First-principles data

- CaAuSb [F-43m]: DFT-LDA calculated band gap Eg 0.00 eV